Calculated properties

formula  symmetry  method  εs
Zr3O3N2  Cmc21  r²SCAN  19.1
AlPS4  P222  r²SCAN and r²SCAN+rVV10  4.9
ZrNbP₃O₁₂  No. 161  r²SCAN  10.6
Sc2TeO6  P321  r²SCAN  14.6